Simulation summary

[HSE06 hybrid DFT] monoclinic HfO₂ in P2₁/c, substitutional Fe on the Hf site, net spin 6 μB at charge +2 and 5 μB at charge +1 (remark: the same atoms are lower as another defect; the spin is unsure; from an extrapolated curve; such values missed their lab check): Franck–Condon relaxation energy in charge state +2 after a vertical transition from charge state +1 = 0.99 eV, mean number of phonons emitted (Huang–Rhys factor) on relaxing in charge state +2 from the charge +1 geometry = 30